SnZrS3Se (P3m1), substitutional tantalum impurity at the zirconium site (site 2 of 2), site fraction 1/6 / r²SCAN+D3(BJ) (remark: doubtful: the moment doesn't fit the electron count, so bands are partly filled on this k-mesh) / net spin magnetic moment per cell 0.591 μ_B / maximum spin magnetic moment on a single atom 0.196 μ_B